WSi2 (I4/mmm), V impurity, Δμi ≤ 0 and vacancy E_f ≥ 0 as the only bounds on the rich limits, no limits from other compounds; DFT (r2SCAN) (remark: this method missed its lab check; may not be converged with the cell's size; this route is in doubt); equilibrium activation energy for diffusion by the W vacancy mechanism, relative to its most stable site (W-rich limit): 10.28 eV; equilibrium activation energy for diffusion by the W vacancy mechanism, relative to its most stable site (Si-rich limit): 9.35 eV
W2C (P-31m), dissolved Ga, rich limits set by the pure elements or spontaneous vacancies, ignoring other compounds; PBEsol on r2SCAN geometries (remark: the same calculation in r2SCAN missed its lab check); equilibrium activation energy for diffusion by the W vacancy mechanism, relative to its most stable site (W-rich limit): 4.32 eV; equilibrium activation energy for diffusion by the W vacancy mechanism, relative to its most stable site (C-rich limit): 4.22 eV
WC (P-6m2), dissolved Sb, rich limits set by the pure elements or spontaneous vacancies, ignoring other compounds; optB86b-vdW on r2SCAN geometries (remark: the same calculation in r2SCAN missed its lab check); equilibrium activation energy for diffusion by the W vacancy mechanism, relative to its most stable site (W-rich limit): 9.92 eV; equilibrium activation energy for diffusion by the C vacancy mechanism, relative to its most stable site (W-rich limit): 7.74 eV; equilibrium activation energy for diffusion by the W vacancy mechanism, relative to its most stable site (C-rich limit): 9.42 eV; equilibrium activation energy for diffusion by the C vacancy mechanism, relative to its most stable site (C-rich limit): 9.21 eV